Computed values

TbYCuInC [Pmm2] (2 + 2 superlattice) was studied in DFT-r2SCAN (remark: doubtful: it includes the strain energy of another functional's geometry), where its E_f equals -0.35 eV per atom.

Within PET-OMAD-S+D3(BJ) (machine-learned potential), BaSrCa4SeTe5 [Cm] (superlattice with 1/1 periodicity) is found to have a θD^el of 238.1 K.

ZrMnCoPb [F-43m] was studied in PBEsol+DMFT (remark: not the ground state; doubtful: the result may owe much to the strain of another method's geometry), where its largest screened d-shell local moment in the paramagnetic phase equals 3.061 Bohr magnetons and its largest equal-time local magnetic moment of any d shell equals 3.284 Bohr magnetons.

Within DFT-PBEsol, MgAgHf2Zr2Pd2 [P4mm] (superlattice with 3/3 periodicity) is found to have a calculated energy gap of 0.00 eV.

TiTaMoCo [Imm2] was studied in DFT-r2SCAN, where its DOS near EF (about ±0.4 eV) equals 0.817 states/eV per atom, its spin polarization near the Fermi level equals 26.28 % and its maximum site-projected spin moment equals 1.544 Bohr magnetons.

Within MACE-MPA-0 (machine-learned potential), MgIrRuCoC [Pmmm] (superlattice with 1/1 periodicity) is found to have a K0 of 210 GPa.

AgAuAl2 [Pm] (superlattice with 1/1 periodicity) was studied in DFT-r2SCAN, where its E_f equals -0.21 eV per atom.

Y6ZnCdN2 [Pmma] (superlattice with 2/2 periodicity) was studied in DFT-r2SCAN, where its E_f equals -0.85 eV per atom.

Within DFT-r2SCAN, SrCaVO3 [P2/c] (superlattice with 2/2 periodicity) (remark: not the ground state; doubtful) is found to have an electron band mass of 0.58 mₑ.

Within GAM, FeNi4Pt [Amm2] (remark: doubtful: it includes the strain energy of another functional's geometry) is found to have an E_f of -0.09 eV per atom.

Ta2Cu3Ni3 [P-6m2] was studied in DFT-r2SCAN, where its atomic volume equals 12.6 Å^3/atom.

Bi2TaVO8 [I-4m2] (superlattice with 1/1 periodicity) was studied in DFT-PBEsol, where its atomic volume equals 14.9 Å^3/atom.